We ran DFT (PBE) on the (110) surface of beta-Y2Si2O7 (C2/m) (16.3 Å film) and found that its VBM depth below vacuum is 6.3 eV. We ran DFT (r2SCAN) on face-centered cubic Ir and found that its average DOS within approximately ±0.4 eV of the Fermi level is 0.930 states/eV per atom.